First-principles data

Compound  Symmetry  Case  Method  Remark  Result  experimental value
hexagonal Hf₃Rh₃SiGe₂  P6̄  -  LDA  doubtful: it includes the strain energy of another functional's geometry  energy relative to the composition-weighted average of HfRhGe and HfRhSi in their P6̄2m forms 1.910 meV/atom  -
Sn₃SeS₂O₃  -  two-dimensional crystal  GGA-PBEsol  -  average distance from each atom to its closest neighbor 2.258 Å; thickness t measured between outermost atomic centres 3.282 Å; cell length a 5.912 Å; b-axis lattice constant 5.924 Å; average distance d_avg from Se to the 3 nearest atoms 2.646 Å; average distance d_avg from O to the 3 nearest atoms 2.128 Å  -
Cd4S2TeSe  I-42m  -  PET-OMat-S+D3(BJ) (machine-learned potential)  -  mean atomic volume 28.3 A^3/atom  -
B20 RuGe  -  neutral vacancy on the Ge sublattice, 32-atom simulation cell  AM05  -  calculated highest occupied to lowest unoccupied eigenvalue gap 0.000 eV  -
willemite-II silicon nitride  -  S substituting for N, 1-in-16 replacement  MACE-MPA-0 (machine-learned potential)  -  substitution energy E_sub 3.23 eV  -
Nb2VCN2  I4/mmm  (001) surface, 20.0 Å film  r²SCAN  -  electron work function 2.95 eV  -
tetragonal ordered W₀.₅Mo₀.₅O₃  P4mm  Nb substituting for W, 1-in-4 replacement  PET-OMAD-S (machine-learned potential)  -  substitution energy E_sub -0.15 eV  -
zinc-blende CdSe  F-43m  (110) surface, 8.8 Å film  WC  -  ionization potential (IP) 5.78 eV  CdSe (wurtzite, P63mc): ionisation energy = 6.62 eV ((110) face, photothreshold)